Calculated properties

two-layer H-WTe₂ slab in parallel orientation shearing from AbA-BcB to AbA-CaC stacking order, sites lettered from the bottom, anions in capitals
functional: rev-vdW-DF2
remark: not checked against measurements; sensitive to the choice of valence shells
energy per unit area required to separate the layers: 22.43 meV Å⁻²
barrier to relative in-plane translation of the layers: 21.51 meV per unit cell
energy barrier per unit area for interlayer sliding: 1.992 meV Å⁻²
maximum interlayer shear stress: 496 MPa

wurtzite AlN (P63mc), Ag on Al's site, charge -1, spin 1/2, about C3v symmetry
functional: PBEsol on HSE06 geometries
total spin population on the Ag atoms: 0.29 electrons
total spin population on the Al atoms: 0.04 electrons
total spin population on the N atoms: 0.67 electrons

Rh(CH₂CHCH₂)(CO)₂ adsorbed on Si-terminated MnP-type RhSi(011) (axes b < a < c) precovered with 7.6 Cl per nm², 1.58 nm² cell
functional: rev-vdW-DF2
remark: the layer rearranges into a higher form than its reference, and a lower one may exist
minimum adsorbate–surface Rh–Si distance: 2.36 Å
nearest-neighbour distance from adsorbate Rh to surface Rh: 2.74 Å
minimum adsorbate–surface C–Si distance: 1.92 Å
minimum adsorbate–surface C–Rh distance: 2.07 Å
d_max(Rh-C) within the adsorbate: 2.36 Å
longest C–C bond in the adsorbed species: 1.49 Å

gas-phase dissociative electron attachment e⁻ + Ti(OMe)4(AsH3) → Ti(OMe)3(AsH3) + OCH3⁻
functional: r2SCAN-D4//ωB97X-D3(BJ)
remark: not checked against measurements
0 K thermochemical threshold energy: 2.80 eV

HfSiO4 (I41/amd), Cu on Hf's site, charge +1, spin 2, about C1 symmetry, nucleus: O with 1 Si at 1.63 Å, 1 Cu at 1.97 Å and 1 Hf at 2.28 Å, 1.97 Å from the atom with the most spin
functional: DD-PBE0 on HSE06 geometries
remark: a lower, rearranged state exists; the sign means little, as η is near 1
¹⁷O quadrupole coupling constant: 4.77 MHz

wurtzite AlN(0001) capacitor with short-circuited Pt(111) electrodes, 8 cation planes thick, fcc Pt strained to fit the film, abrupt single-domain model, with 1 N added for each outermost cation at its top interface, polarized toward the top interface, planes counted from the interface that the polarization points away from
functional: r2SCAN+rVV10
remark: not checked against measurements; an electrode reconstructed
mean cation Bader charge q_Bader in cation plane 1: 2.40 e
mean cation Bader charge q_Bader in cation plane 2: 2.40 e
mean cation Bader charge q_Bader in cation plane 3: 2.40 e
mean cation Bader charge q_Bader in cation plane 4: 2.40 e
mean cation Bader charge q_Bader in cation plane 5: 2.40 e
mean cation Bader charge q_Bader in cation plane 6: 2.40 e

HfZrO4 (Pc), Ta on Hf's site next to interstitial H, net spin 0 μB at charge 0 and 1 μB at charge -1, in a metastable form at charge -1
functional: HISS
remark: such barriers missed their lab check, and real ones can be far lower
Marcus-theory energy barrier to electron capture, initial charge 0: 0.01 eV

zinc-blende AlAs (No. 216), substitutional O impurity at the As site next to H in an interstitial position, charge +2, Cs symmetry, local vibrational mode: the 2nd highest of 7, a bend or wag of H across its bond to O
functional: DFT-r2SCAN
fractional contribution of the defect's hydrogen atom to the kinetic energy of the mode: 0.94
fractional contribution of the defect's oxygen atom to the kinetic energy of the mode: 0.05
angle between ⟨110⟩ and the displacement of the defect H atom: 0 °

low-cristobalite SiO₂(101) carrying 4.9 single (Q³) SiOH groups per 100 Å², reaction O-H* + BEt3 → O-BEt2* + C2H6 (first ligand exchange), 1.63 nm² cell
functional: HSE06-D3(BJ)//r2SCAN+rVV10 with a CCSD(T) cluster correction
remark: not checked against measurements
initial-state adsorption energy ΔE_ads (negative if energetically favourable): -0.59 eV
overall reaction energy ΔE (isolated reactants → isolated products): -1.69 eV
E(adsorbed products before desorption) − E(separated reactants): -1.98 eV
desorption energy of the gas-phase product: 0.28 eV

macedonite (TiPbO₃), substitutional Sc impurity at the Pb site
functional: DD-RSH-CAM
remark: less sure for a partly filled d or f shell; this method missed its lab check
transition level ε(0/+1) measured from the VBM: 3.00 eV
donor ionization energy (0/+1): 0.86 eV

4H-SiC (No. 186), substitutional As impurity at the Si site next to a Si vacancy, on the hexagonal site of Si and the quasi-cubic site of Si, net spin 3 μB at charge 0 and 2 μB at charge -1, in a metastable form at charge -1
functional: HISS
remark: the same atoms are lower as another defect; the spin is unsure; other motions may carry the capture; the carrier moves to other atoms on the way, and a lower barrier may exist; such barriers missed their lab check, and real ones can be far lower
Marcus-theory energy barrier to electron capture, initial charge 0: 0.66 eV

the reaction SiH3CH3* → SiH2CH3* + H* on Co/Si-terminated CoSi(100) precovered with 6.8 CH3 per nm², 1.17 nm² cell
functional: RPBE//rev-vdW-DF2
remark: the layer rearranges into a higher form than its reference, and a lower one may exist; any barrier to entering the layer is left out
transition-state energy relative to the gas-phase reactant: 0.89 eV

zinc-blende SiGe (F-43m), Sn on Ge's site next to a vacancy of Si, an ordered alloy, in its lowest form at each charge
functional: DD-r2SCAN
remark: the spin is unsure; not checked against measurements
P_min (q = 0), lowest principal value of the elastic dipole tensor Pij (P > 0 for expansion): -16.0 eV
second-largest principal component of the elastic dipole tensor for charge state 0 (positive if the defect expands the lattice): 0.2 eV
largest eigenvalue of the defect force-dipole tensor at charge 0 (positive when the defect expands the lattice): 0.2 eV

Si vacancy with 4 added H atoms near the HfO₂/Si(001) interface, 3.1 Å into the Si from interface 1, the upper (001) face of Si against HfO2
functional: TASK
remark: one site in one model; shallow levels aren't counted; its depth differs with its charge
stable charge state at the Si VBM: 2 e
most stable charge state for a Fermi level at the Si conduction-band edge: 0.00 e

Ta₂N (No. 162), vacancy-mediated La diffusion, on Ta's site, paired with a vacancy of Ta, rich limits set by the pure elements or spontaneous vacancies, ignoring other compounds
functional: optB86b-vdW on r2SCAN geometries
remark: the same calculation in r2SCAN missed its lab check; diffusion in real samples may be far faster
activation energy for diffusion including vacancy formation in the tantalum-rich limit: 5.92 eV
activation energy for diffusion including vacancy formation in the nitrogen-rich limit: 4.37 eV

AlOs (No. 221), P trapped at a vacancy of Os, P next to 7 Os and 4 Al, one Al atom moved from its own site to a site of Os
functional: DFT-r2SCAN
P Bader charge: -0.20 e
V_Bader(P): 12.0 Å3